We ran DFT-r2SCAN on the (10-10) face of Au3CuIn2Sn6 (P-3m1, No. 164) (7.6 Å film) and found that its vacuum work function is 4.23 eV.
We ran vdW-DF3-opt2 on a (100) slab of YAuCuSi2 (about 10 Å thick, with Pd for the outermost Au) and found that its vacuum work function is 4.50 eV.
When a (10-10) slab of Mg3Y3Ir2Au (about 13 Å thick (on the ordered crystal's own axes), with Sc for the outermost Y) is calculated with BLYP, the vacuum work function is 2.27 eV.
When the (100) face of FeCoPtNi (I-4m2, No. 119) (7.3 Å film) is calculated with MS-B86bl, the vacuum work function is 4.51 eV.
We ran SCAN+rVV10 on the (10-10) surface of MgScGa (P63/mmc) (8.2 Å film) and found that its vacuum work function is 3.91 eV.
We ran DFT-HSE06 on a (10-10) slab of Zr6AlAs2 (about 13 Å thick (on the ordered crystal's own axes), with Hf for the outermost Zr) and found that its vacuum work function is 3.50 eV.
When the (110) face of Ca2ZnGa6 (C2/m, No. 12) (20.1 Å film) is calculated with DFT-r2SCAN, the vacuum work function is 3.26 eV.
We ran DFT-PBEsol on the (001) face of Nb11W (Immm, No. 71) (14.7 Å film) and found that its vacuum work function is 3.68 eV.